YInGa3Al3N8 [No. 6] by PBEsol -> mean In–neighbor distance (4 nearest neighbors) 2.112 angstrom, mean Y–neighbor distance (4 nearest neighbors) 2.178 angstrom
AlInGaAs3 [No. 9] by PBEsol -> mean In–neighbor distance (4 nearest neighbors) 2.619 angstrom, mean Al–neighbor distance (4 nearest neighbors) 2.463 angstrom
InGaAl6As8 [No. 44] by PBEsol -> mean In–neighbor distance (4 nearest neighbors) 2.583 angstrom
Al3InGa2Se4S2 [No. 8] by PBE+D3(BJ) -> mean In–neighbor distance (4 nearest neighbors) 2.625 angstrom, mean Al–neighbor distance (4 nearest neighbors) 2.450 angstrom
Al2InGa3P6 [No. 8] by r2SCAN -> mean In–neighbor distance (4 nearest neighbors) 2.568 angstrom, mean Al–neighbor distance (4 nearest neighbors) 2.433 angstrom
Al3InGa2N6 [No. 1] by PBE -> mean In–neighbor distance (4 nearest neighbors) 2.158 angstrom
Al4In2PAs5 [No. 6] by r2SCAN -> mean In–neighbor distance (4 nearest neighbors) 2.593 angstrom, mean Al–neighbor distance (4 nearest neighbors) 2.461 angstrom
In4AlP2As3 [No. 8] by r2SCAN -> mean In–neighbor distance (4 nearest neighbors) 2.603 angstrom
Al3InGaP3As2 [Pm] by PBEsol -> mean In–neighbor distance (4 nearest neighbors) 2.539 angstrom, mean Al–neighbor distance (4 nearest neighbors) 2.411 angstrom
InGa3Al2As6 [No. 6] by r2SCAN -> mean In–neighbor distance (4 nearest neighbors) 2.592 angstrom, mean Ga–neighbor distance (4 nearest neighbors) 2.468 angstrom
AlInGaSe2S [No. 8] by PBE+D3(BJ) -> mean In–neighbor distance (4 nearest neighbors) 2.659 angstrom, mean Al–neighbor distance (4 nearest neighbors) 2.435 angstrom
InGaN2 [Cm] by PBEsol -> mean In–neighbor distance (4 nearest neighbors) 2.154 angstrom, mean Ga–neighbor distance (4 nearest neighbors) 1.958 angstrom
YInAlN3 [No. 8] by PBE -> mean In–neighbor distance (4 nearest neighbors) 2.156 angstrom
Ba3In2Sb4 [No. 12] by PBE -> mean In–neighbor distance (4 nearest neighbors) 2.992 angstrom